{"formula": "TiBiRu2O6", "sg": "R3", "xc": "MACE-MPA-0 (machine-learned potential)", "shear modulus (Hill average) [GPa]": 22.19, "Young's modulus (Hill average) [GPa]": 64.01, "highest zone-centre vibration of the computed cell [cm⁻¹]": 555.9, "Poisson's ratio (Hill average)": 0.443, "longitudinal speed of sound in a polycrystal [km/s]": 5.260, "transverse speed of sound in a polycrystal [km/s]": 1.689}
{"formula": "cadmium zinc telluride Cd2Zn3Te5", "sg": "#119", "xc": "LDA", "shear modulus (Hill average) [GPa]": 18.32, "Young's modulus (Hill average) [GPa]": 49.18, "elastic constant C11 [GPa]": 81.83, "elastic constant C12 [GPa]": 29.63}
{"formula": "WSiC2", "sg": "#156", "xc": "SevenNet-0 (machine-learned potential)", "shear modulus (Hill average) [GPa]": 56.19, "Young's modulus (Hill average) [GPa]": 155.6, "elastic constant C11 [GPa]": 315.9, "elastic constant C12 [GPa]": 169.6, "elastic constant C13 [GPa]": 178.9, "elastic constant C33 [GPa]": 343.9}
{"formula": "Sn6Ge8Si3C3", "sg": "Pm", "xc": "SevenNet-0 (machine-learned potential)", "shear modulus (Hill average) [GPa]": 18.66, "Young's modulus (Hill average) [GPa]": 50.55, "highest zone-centre vibration of the computed cell [cm⁻¹]": 534.4, "energy of mixing from Sn3Ge4Si3 and Sn3Ge4C3 in the R3m structure [meV/atom]": 88.17, "Poisson's ratio (Hill average)": 0.355, "Vickers hardness (empirical estimate) [GPa]": 2.817}
{"formula": "CsSbO3", "sg": "#221", "xc": "MACE-MPA-0 (machine-learned potential)", "shear modulus (Hill average) [GPa]": 71.45, "Young's modulus (Hill average) [GPa]": 170.8, "elastic constant C11 [GPa]": 174.2, "elastic constant C12 [GPa]": 52.93, "elastic constant C44 [GPa]": 79.74, "Poisson's ratio (Hill average)": 0.195}
{"formula": "CdHgSTe", "sg": "#156", "xc": "Stillinger-Weber (force field)", "shear modulus (Hill average) [GPa]": 20.67, "Young's modulus (Hill average) [GPa]": 54.63, "elastic constant C11 [GPa]": 78.81, "elastic constant C12 [GPa]": 39.48, "elastic constant C13 [GPa]": 34.36, "elastic constant C33 [GPa]": 85.62}
{"formula": "scandium gallium oxide ScGa3O6", "sg": "#146", "xc": "MACE-MPA-0 (machine-learned potential)", "shear modulus (Hill average) [GPa]": 68.99, "Young's modulus (Hill average) [GPa]": 177.9, "highest zone-centre vibration of the computed cell [cm⁻¹]": 634.8, "energy of mixing from Sc2O3 and Ga2O3 in the R-3 structure [meV/atom]": 42.67, "Poisson's ratio (Hill average)": 0.289, "longitudinal speed of sound in a polycrystal [km/s]": 6.582}
{"formula": "yttrium scandium nitride YScN2", "sg": "#12", "xc": "MACE-MPA-0 (machine-learned potential)", "shear modulus (Hill average) [GPa]": 141.0, "Young's modulus (Hill average) [GPa]": 336.6}
{"formula": "Sn2SiGeO8", "sg": "#1", "xc": "SevenNet-0 (machine-learned potential)", "shear modulus (Hill average) [GPa]": 12.16, "Young's modulus (Hill average) [GPa]": 29.65, "highest zone-centre vibration of the computed cell [cm⁻¹]": 981.0, "energy of mixing from SnSiO4 and SnGeO4 in the C2 structure [meV/atom]": 3.301}
{"formula": "scandium tantalum niobium nitride Sc2TaNbN4", "sg": "#187", "xc": "PET-OMat-S (machine-learned potential)", "shear modulus (Hill average) [GPa]": 192.4, "Young's modulus (Hill average) [GPa]": 461.0, "elastic constant C11 [GPa]": 527.9, "elastic constant C12 [GPa]": 141.1, "elastic constant C13 [GPa]": 116.3, "elastic constant C33 [GPa]": 490.4}
{"formula": "scandium yttrium indium oxide Sc2YInO6", "sg": "#146", "xc": "LDA", "shear modulus (Hill average) [GPa]": 73.91, "Young's modulus (Hill average) [GPa]": 194.8, "highest zone-centre vibration of the computed cell [cm⁻¹]": 649.7, "energy of mixing from ScInO3 and ScYO3 in the R3c structure [meV/atom]": 11.81, "Poisson's ratio (Hill average)": 0.318, "longitudinal speed of sound in a polycrystal [km/s]": 7.203}
{"formula": "SnPb3SeS3", "sg": "#221", "xc": "GGA-PBE", "remark": "doubtful", "shear modulus (Hill average) [GPa]": 28.89, "Young's modulus (Hill average) [GPa]": 73.00, "elastic constant C11 [GPa]": 121.7, "elastic constant C12 [GPa]": 16.25, "elastic constant C44 [GPa]": 18.87, "Poisson's ratio (Hill average)": 0.263}
{"formula": "Cd5Hg2ZnSe8", "sg": "Cm", "xc": "PET-OMat-S (machine-learned potential)", "shear modulus (Hill average) [GPa]": 15.61, "Young's modulus (Hill average) [GPa]": 41.93, "Poisson's ratio (Hill average)": 0.343}
{"formula": "Cd8Se4TeS3", "sg": "R3m", "xc": "PET-OMAD-S (machine-learned potential)", "shear modulus (Hill average) [GPa]": 14.27, "Young's modulus (Hill average) [GPa]": 39.27, "elastic constant C11 [GPa]": 76.90, "elastic constant C12 [GPa]": 42.74, "elastic constant C13 [GPa]": 38.64, "elastic constant C33 [GPa]": 80.00}
{"formula": "InAlGa2As3Sb", "sg": "#8", "xc": "GGA-PBEsol", "remark": "doubtful", "shear modulus (Hill average) [GPa]": 32.63, "Young's modulus (Hill average) [GPa]": 82.77, "Poisson's ratio (Hill average)": 0.268, "Vickers hardness (empirical estimate) [GPa]": 4.927, "longitudinal speed of sound in a polycrystal [km/s]": 4.497, "transverse speed of sound in a polycrystal [km/s]": 2.530}
{"formula": "gallium aluminum indium oxide Ga2AlInO6", "sg": "#146", "xc": "PBE+D3", "shear modulus (Hill average) [GPa]": 90.61, "Young's modulus (Hill average) [GPa]": 234.3, "highest zone-centre vibration of the computed cell [cm⁻¹]": 663.3, "Poisson's ratio (Hill average)": 0.293, "longitudinal speed of sound in a polycrystal [km/s]": 7.159, "transverse speed of sound in a polycrystal [km/s]": 3.875}
{"formula": "Sr2SeS", "sg": "#123", "xc": "GGA-PBE", "shear modulus (Hill average) [GPa]": 29.50, "Young's modulus (Hill average) [GPa]": 72.56, "energy of mixing from SrSe and SrS in the Fm-3m structure [meV/atom]": 14.19, "Poisson's ratio (Hill average)": 0.230, "longitudinal speed of sound in a polycrystal [km/s]": 4.576, "transverse speed of sound in a polycrystal [km/s]": 2.710}
{"formula": "Sn2Si2GeC3", "sg": "#42", "xc": "MACE-MPA-0 (machine-learned potential)", "shear modulus (Hill average) [GPa]": 47.02, "Young's modulus (Hill average) [GPa]": 126.7, "highest zone-centre vibration of the computed cell [cm⁻¹]": 601.4, "energy of mixing from SnSiGe2 and SnSiC2 in the P-4m2 structure [meV/atom]": 150.1}
{"formula": "Ni", "sg": "Fm-3m", "xc": "PET-OMat-S (machine-learned potential)", "shear modulus (Hill average) [GPa]": 93.11, "Young's modulus (Hill average) [GPa]": 242.8, "elastic constant C11 [GPa]": 283.6, "elastic constant C12 [GPa]": 168.2, "elastic constant C44 [GPa]": 128.3, "Poisson's ratio (Hill average)": 0.304, "experiment": "shear modulus = 78 GPa (approximate), Young's modulus = 207 GPa (bulk), C11 = 261 GPa, C12 = 147.3 GPa (single crystal, 293 K, adiabatic), C44 = 124.7 GPa (single crystal, 293 K, adiabatic), Poisson's ratio = 0.3 (fcc)"}
{"formula": "Si3C2Ge", "sg": "Imm2", "xc": "PET-OMAD-S (machine-learned potential)", "shear modulus (Hill average) [GPa]": 106.8, "Young's modulus (Hill average) [GPa]": 259.7}
{"formula": "Cu3AgIn3Sn intermetallic", "sg": "#25", "xc": "PET-OMat-S (machine-learned potential)", "shear modulus (Hill average) [GPa]": 20.54, "Young's modulus (Hill average) [GPa]": 55.59, "highest zone-centre vibration of the computed cell [cm⁻¹]": 178.8, "energy of mixing from Cu4In3Sn and Ag4In3Sn in the Pmm2 structure [meV/atom]": 19.52, "Poisson's ratio (Hill average)": 0.353, "longitudinal speed of sound in a polycrystal [km/s]": 3.322}
{"formula": "BAlAsSb", "sg": "#8", "xc": "PET-OMat-S (machine-learned potential)", "shear modulus (Hill average) [GPa]": 44.19, "Young's modulus (Hill average) [GPa]": 109.5, "highest zone-centre vibration of the computed cell [cm⁻¹]": 568.8}
{"formula": "In5AlAs2Sb4", "sg": "Pm", "xc": "PET-OMAD-S (machine-learned potential)", "shear modulus (Hill average) [GPa]": 22.02, "Young's modulus (Hill average) [GPa]": 56.96, "Poisson's ratio (Hill average)": 0.293, "Vickers hardness (empirical estimate) [GPa]": 3.325, "longitudinal speed of sound in a polycrystal [km/s]": 3.716, "transverse speed of sound in a polycrystal [km/s]": 2.010}
{"formula": "indium aluminum gallium oxide InAl2GaO6", "sg": "#146", "xc": "GGA-PBEsol", "shear modulus (Hill average) [GPa]": 101.4, "Young's modulus (Hill average) [GPa]": 262.1, "elastic constant C11 [GPa]": 382.8, "elastic constant C12 [GPa]": 168.5, "elastic constant C13 [GPa]": 117.8, "elastic constant C33 [GPa]": 334.4}